Simulation summary

According to PBEsol+U, Ni4SnSiO8 (F-43m, no. 216) (remark: doubtful: it includes the strain energy of another functional's geometry) has a formation energy referenced to the Fd-3m phases of Ni2SiO4 and Ni2SnO4 of 29.92 meV per atom.